Calculated properties

Q: What does DFT (r2SCAN) give for monoclinic TaZr2C2 in C2/c?
A: The modulus of elasticity in shear is 130 GPa and the modulus of elasticity is 317 GPa.

Task: estimate the DFT (r2SCAN) result for ZrMn4Ni15 in P4/mmm.
Answer: modulus of elasticity in shear 95 GPa and modulus of elasticity 244 GPa

Q: What does DFT (r2SCAN) give for tetragonal Nb5C4 in I4/m?
A: The modulus of elasticity in shear is 163 GPa and the modulus of elasticity is 404 GPa.

Q: What does DFT (r2SCAN) give for AgZn2GaO4 in Pmn21?
A: The modulus of elasticity in shear is 32 GPa and the modulus of elasticity is 88 GPa.

Task: estimate the DFT (r2SCAN) result for monoclinic Hf2MgN3 in C2/m.
Answer: modulus of elasticity in shear 170 GPa and modulus of elasticity 410 GPa

Q: What does DFT (r2SCAN) give for orthorhombic NiCoU in Imma?
A: The modulus of elasticity in shear is 59 GPa and the modulus of elasticity is 156 GPa.

Task: estimate the DFT (r2SCAN) result for tetragonal Zn3Rh4Ta in P4/mmm.
Answer: modulus of elasticity in shear 91 GPa and modulus of elasticity 239 GPa

Q: What does r2SCAN+U give for orthorhombic FeNiCsF6 in Imma?
A: The modulus of elasticity in shear is 33 GPa and the modulus of elasticity is 84 GPa.

Q: What does DFT (r2SCAN) give for orthorhombic Ca2Li3 in Fdd2?
A: The modulus of elasticity in shear is 8 GPa and the modulus of elasticity is 20 GPa.

Q: What does DFT (r2SCAN) give for rhombohedral Pb3Na6P4S16 in R3m?
A: The modulus of elasticity in shear is 14 GPa and the modulus of elasticity is 36 GPa.

Task: estimate the DFT (r2SCAN) result for Ti6Ni7Al16 in Fm-3m.
Answer: modulus of elasticity in shear 104 GPa and modulus of elasticity 251 GPa

Task: estimate the DFT (r2SCAN) result for Gd2Ni2Zn in P4/mbm.
Answer: modulus of elasticity in shear 28 GPa and modulus of elasticity 75 GPa